Calculated properties

W2Se3Te [P3m1], +3% biaxial strain in the (0001) plane, other dimensions held by rVV10 => strain energy 23.16 meV atom⁻¹, mean in-plane stress σ_∥ (positive = tensile) 5.146 GPa